First-principles data

olivine-type Mg2SnS4(121) slab; r²SCAN; surface formation energy: 0.53 J/m²